BNB* → BN* + B* on Mo(110) by harmonic transition-state theory on rev-vdW-DF2 (remark: this method missed its lab check on barriers) → log10 of the forward rate constant in s⁻¹ (200 °C) 0.9, log10 of the forward rate constant in s⁻¹ (300 °C) 3.0, log10 of the forward rate constant in s⁻¹ (400 °C) 4.4, log10 of the backward rate constant in s⁻¹ (300 °C, per site at unit coverages) 3.9
CHNH* → CNH* + H* on the Al-terminated θ-CuAl2(001) surface by harmonic transition-state theory on RPBE//rev-vdW-DF2 → log10 of the forward rate constant in s⁻¹ (200 °C) -2.4, log10 of the forward rate constant in s⁻¹ (300 °C) 0.3, log10 of the forward rate constant in s⁻¹ (400 °C) 2.2, log10 of the backward rate constant in s⁻¹ (300 °C, per site at unit coverages) 8.6
Br loss from SiHBr3* to give SiHBr2* and Br* on Si-terminated C49-TiSi2(021) (a axis shortest, b axis longest) by harmonic transition-state theory on RPBE//rev-vdW-DF2 (remark: the saddle is mainly another motion than the bond's breaking; further bonds break past the saddle; the reactant is unbound in this method, so this means little) → log10 of the forward rate constant in s⁻¹ (200 °C) 7.4, log10 of the forward rate constant in s⁻¹ (300 °C) 8.3, log10 of the forward rate constant in s⁻¹ (400 °C) 8.9
CH2C(C)CH* → CH2C(C)C* + H* on Ru(10-15) by harmonic transition-state theory on RPBE//rev-vdW-DF2 → log10 of the forward rate constant in s⁻¹ (200 °C) 7.4, log10 of the forward rate constant in s⁻¹ (300 °C) 8.5, log10 of the forward rate constant in s⁻¹ (400 °C) 9.2, log10 of the backward rate constant in s⁻¹ (300 °C, per site at unit coverages) 7.2
*SiI2CH3 → *SiICH3 + *I on t-MoSi2(112) (tetragonal phase, Si-terminated) by harmonic transition-state theory on optB88-vdW//rev-vdW-DF2 (remark: the same calculation in rev-vdW-DF2 missed its lab check on barriers) → log10 of the forward rate constant in s⁻¹ (200 °C) 7.9, log10 of the forward rate constant in s⁻¹ (300 °C) 8.7, log10 of the forward rate constant in s⁻¹ (400 °C) 9.2, log10 of the backward rate constant in s⁻¹ (300 °C, per site at unit coverages) 5.8
elementary step (CH3)2NNH2* + O* → CH3N(CH2)NH2* + OH* on W(110) by harmonic transition-state theory on optB88-vdW//rev-vdW-DF2 (remark: the same calculation in rev-vdW-DF2 missed its lab check on barriers) → log10 of the forward rate constant in s⁻¹ (200 °C, per site at unit coverages) -2.1, log10 of the forward rate constant in s⁻¹ (300 °C, per site at unit coverages) 0.4, log10 of the forward rate constant in s⁻¹ (400 °C, per site at unit coverages) 2.2, log10 of the backward rate constant in s⁻¹ (300 °C, per site at unit coverages) 5.0
AlBr2(a) → AlBr(a) + Br(a) on the Al-terminated (110) face of Al3Ti by harmonic transition-state theory on rev-vdW-DF2 (remark: this method missed its lab check on barriers) → log10 of the forward rate constant in s⁻¹ (200 °C) 9.1, log10 of the forward rate constant in s⁻¹ (300 °C) 9.7, log10 of the forward rate constant in s⁻¹ (400 °C) 10.1, log10 of the backward rate constant in s⁻¹ (300 °C, per site at unit coverages) 12.4
the reaction Ni(CH3CH(CH2)CH3)(tmeda)Cl* → Ni(tmeda)Cl* + CH3CH(CH2)CH3* on Al/Ni-terminated NiAl(110), tmeda: tetramethylethylenediamine by harmonic transition-state theory on rev-vdW-DF2 (remark: this method missed its lab check on barriers) → log10 of the forward rate constant in s⁻¹ (200 °C) 2.1, log10 of the forward rate constant in s⁻¹ (300 °C) 4.0, log10 of the forward rate constant in s⁻¹ (400 °C) 5.4, log10 of the backward rate constant in s⁻¹ (300 °C, per site at unit coverages) -4.0